At the GGA-PBEsol level, Hf2NbCo9 (R-3m, rhombohedral) shows a volume of 12.1 Å³/atom.

According to PET-OMat-S (machine-learned potential), Cr3Si-type Mo3Sn has a volume of 16.6 Å³/atom.